Calculated properties

Ta_6/ML-MoTe₂ (ML = monolayer), energetically preferred flat adsorption geometry; r2SCAN+rVV10 (remark: the program warned about an electronic state; the flat form isn't level); minimum Ta–Ta distance within the cluster: 2.48 Å; distance to the nearest surface Te atom: 2.70 Å; Σq_Bader over the cluster atoms: 1.69 e; sum of the Hirshfeld spin moments of the cluster atoms: 1.6 μ_B; adhesion energy from a single-point free-cluster reference at the supported geometry (positive if bound): 6.66 eV
a 2-atom Ta cluster on TiN(111), with a full layer of F in the places of the next N, lowest form found, including any reaction with the surface; r2SCAN+rVV10 (remark: it reacts with the surface, and a lower structure may well be missing; an idealized termination); minimum Ta–Ta distance within the cluster: 2.74 Å; distance to the nearest surface F atom: 1.88 Å; Σq_Bader over the cluster atoms: 1.47 e; sum of the Hirshfeld spin moments of the cluster atoms: 0.2 μ_B; adhesion energy from a single-point free-cluster reference at the supported geometry (positive if bound): 7.92 eV